Simulation summary

crystal & symmetry & method & bulk modulus B$_{0}$ [GPa] \\
\hline
Na$_{2}$InGaGe$_{4}$N$_{8}$ & No. 1 & r2SCAN+rVV10 & 157 \\